Simulation summary

With DFT-PBEsol, we obtain for a single Ta adatom on Cu(111) under 3% of biaxial compression (remark: the same calculation in r2SCAN+rVV10 missed its lab check on metal adatoms) a ΔE_ads from the free atom (negative = exothermic) of -4.534 eV.